We ran LAK with a full core hole on r2SCAN geometries on an O atom (neighbours Ga at 1.86 Å (which has 4 O), Zn at 2.05 Å (5 O), Ga at 2.06 Å (3 O), In at 2.36 Å (5 O); 2.63 Å from the defect) at an O vacancy (charge 0; the missing O was bonded to 2 In, 1 Ga and 1 Zn; nearest metals Ga at 1.5 Å, Zn at 2.2 Å, In at 2.3 Å, In at 2.8 Å and Ga at 3.3 Å) in a-InGaZnO₄ model prepared by cooling at 270 K/ps (1 eV smearing, energy calibration from the experimental ZnO peak position) (remark: such values missed their lab check; a learned potential made the glass) and found that its E_onset (O K-edge, σ = 0.25 Mb) is 531.70 eV, its spectral centroid Ec of the oxygen K-edge absorption in the range 528 to 548 eV is 538.32 eV, its position of the 1st of 2 absorption peaks at the O K edge is 536.0 eV and its energy position of oxygen K-edge XANES peak 2 of 2 is 540.7 eV.
We ran LAK with a full core hole on r2SCAN geometries on an O atom (neighbours Zn at 2.05 Å (which has 4 O), In at 2.21 Å (5 O), In at 2.22 Å (5 O), In at 2.27 Å (5 O); 1.64 Å from the defect) at an O vacancy (charge +2; the missing O was bonded to 2 In and 1 Zn; nearest metals Zn at 1.9 Å, In at 2.2 Å, In at 2.3 Å, In at 3.2 Å and In at 3.5 Å) in a-In–Ga–Zn–O with cation ratio In:Ga:Zn = 10:1:1 (1 eV smearing, energy calibration from the experimental ZnO peak position) (remark: such values missed their lab check; a learned potential made the glass) and found that its E_onset (O K-edge, σ = 0.25 Mb) is 531.21 eV, its spectral centroid Ec of the oxygen K-edge absorption in the range 528 to 548 eV is 538.17 eV, its position of the 1st of 2 absorption peaks at the O K edge is 532.8 eV and its energy position of oxygen K-edge XANES peak 2 of 2 is 538.5 eV.
When an O atom (neighbours Ga at 1.90 Å (which has 3 O), In at 2.15 Å (6 O), In at 2.20 Å (5 O); 3.25 Å from the defect) at an O vacancy (charge 0; the missing O was bonded to 2 Ga and 1 Zn; nearest metals Ga at 1.6 Å, Ga at 1.7 Å, Zn at 2.7 Å, Ga at 3.4 Å and Zn at 3.5 Å) in a-In–Ga–Zn–O with cation ratio In:Ga:Zn = 2:3:1 (1 eV smearing, energy calibration from the experimental ZnO peak position) is calculated with LAK with a full core hole on r2SCAN geometries (remark: such values missed their lab check; a learned potential made the glass), the E_onset (O K-edge, σ = 0.25 Mb) is 531.33 eV, the spectral centroid Ec of the oxygen K-edge absorption in the range 528 to 548 eV is 538.18 eV, the position of the 1st of 3 absorption peaks at the O K edge is 533.4 eV, the energy position of oxygen K-edge XANES peak 2 of 3 is 536.1 eV and the O K-edge absorption peak energy (3rd of 3 peaks) is 542.5 eV.
We ran r2SCAN with a full core hole on an O atom (of a hydroxyl; neighbours Ga at 1.91 Å (which has 4 O), Ga at 1.95 Å (5 O); H at 1.016 Å; 1.02 Å from the defect) at interstitial H (charge +1; as a hydroxyl; nearest metals Ga at 2.3 Å, Ga at 2.5 Å, In at 2.7 Å, In at 3.1 Å and In at 3.3 Å) in amorphous InGaO_x (In/Ga = 2/1) (1 eV smearing, energy calibration from the experimental ZnO peak position) (remark: such values missed their lab check; a learned potential made the glass; includes a lasting rearrangement of the glass) and found that its E_onset (O K-edge, σ = 0.25 Mb) is 533.68 eV, its spectral centroid Ec of the oxygen K-edge absorption in the range 528 to 548 eV is 540.02 eV, its position of the 1st of 3 absorption peaks at the O K edge is 535.2 eV, its energy position of oxygen K-edge XANES peak 2 of 3 is 536.5 eV and its O K-edge absorption peak energy (3rd of 3 peaks) is 539.4 eV.